Within r²SCAN, Ni$_2$RhPt$_6$ (space group No. 12) is found to have a net magnetic moment μ of 0.00 μB per atom.
LaPdSbO$_6$ (space group No. 163) was studied in r²SCAN, where its unsigned quadrupole coupling constant (QCC) of Sb equals 63.3 MHz, its highest Sb NQR frequency equals 19.0 MHz, its EFG V$_{zz}$ (O) equals -11.0 ×10²¹ V/m², its EFG asymmetry parameter η at the O site equals 0.73, its unsigned quadrupole coupling constant (QCC) of O equals 6.79 MHz and its highest O NQR frequency equals 1.88 MHz.
Within r2SCAN+U, YTiO$_3$ (space group No. 9) is found to have a nearest-neighbour Ti–O distance of 1.92 Å and a nearest-neighbour Y–O distance of 2.23 Å.
Ag$_2$MoO$_4$ (space group No. 8) was studied in r²SCAN, where its average Bader volume per Ag atom equals 18.6 Å^3, its average Bader volume per Mo atom equals 9.8 Å^3 and its average Bader volume per O atom equals 13.2 Å^3.
CuAgZn$_6$ (space group No. 187) was studied in r²SCAN, where its average Cu Bader charge equals -0.18 e, its average Ag Bader charge equals -0.41 e and its average Zn Bader charge equals 0.10 e.
Within r2SCAN + SOC, C$_{26}$H$_{18}$N$_4$ (space group No. 2) is found to have a valence-band spin-splitting energy of 0.00 meV, a linear spin-splitting coefficient for holes of 0.00 eV Å, a conduction-band spin splitting of 0.00 meV and a conduction-band spin-splitting coefficient α of 0.00 eV Å.
Within r2SCAN+rVV10, Tl$_2$AgUS$_4$ (space group No. 10) is found to have a hull distance of 18 meV atom⁻¹, an atomization energy per atom of 4.16 eV per atom, a D$_{calc}$ of 7.54 g cm⁻³ and a SOC-corrected formation energy of -0.860 eV per atom.
Ag$_6$Zn$_3$Al$_2$ (space group No. 166) was studied in r²SCAN, where its silver 4d density of states at the Fermi energy per eV per silver atom equals 0.048, its zinc 3d density of states at the Fermi energy per eV per zinc atom equals 0.005 and its aluminum 3p density of states at the Fermi energy per eV per aluminum atom equals 0.41.
Ba$_2$La$_2$Cu$_2$Ti$_2$O$_{11}$ (space group No. 123) was studied in r²SCAN, where its ∂E$_g$/∂p equals 5.9 meV/GPa, its calculated band gap volume deformation potential equals -0.84 eV, its slope of ln(magnetic moment) vs. ln(volume) equals 0.12 and its bulk modulus equals 142 GPa.
Ba7Sc(BO3)6 (space group R-3) was studied in r²SCAN, where its elastic shear modulus equals 27.6 GPa, its elastic modulus (E) equals 72.0 GPa, its Poisson's ratio ν equals 0.31, its D$_{calc}$ equals 4.69 g cm⁻³, its bulk modulus equals 59.6 GPa and its A^U equals 0.25.
Al$_2$CO (space group No. 166) was studied in r²SCAN, where its stiffness matrix element C$_{11}$ equals 406 GPa, its stiffness matrix element C$_{12}$ equals 126 GPa, its stiffness matrix element C$_{13}$ equals 84.1 GPa, its stiffness matrix element C$_{33}$ equals 432 GPa, its stiffness matrix element C$_{44}$ equals 117 GPa and its stiffness matrix element C$_{14}$ equals 3.1 GPa.
Within r²SCAN, Ba$_3$NpP$_2$N$_6$ (space group No. 164) is found to have a calculated energy gap of 0.49 eV.
Mg$_5$Zn (space group No. 38) was studied in r²SCAN, where its zinc 3d density of states at the Fermi energy per eV per zinc atom equals 0.005.
MnAl$_2$TeO$_8$ (space group No. 65) was studied in r2SCAN+U shifted to the HSE06 gap, where its long-wavelength refractive index equals 2.09, its electronic contribution to the dielectric constant equals 4.36, its index of refraction at 589 nm equals 2.16, its birefringence in the long-wavelength limit equals 0.185, its birefringence at a wavelength of 589 nm equals 0.218 and its V$_d$ equals 19.
Cs$_3$NiCl$_7$ (space group No. 127) was studied in r2SCAN+U+rVV10 (remark: elastically unstable), where its D$_{calc}$ equals 3.56 g cm⁻³.
PdInTaO$_6$ (space group No. 102) was studied in r²SCAN, where its m$_h$* (ab plane) equals 3.1 m_e and its c-axis hole mass m$_h$,c equals 18 m_e.